With r2SCAN meta-GGA, we obtain for triclinic K3Sb4O10(BO3) [P-1, No. 2] a Vzz(B) of 2.54 ×10²¹ V/m², an asymmetry parameter of the electric field gradient at B of 0.02, a magnitude of the B quadrupole coupling constant of 2.50 MHz and a B NQR frequency ν_NQR (highest line) of 1.25 MHz.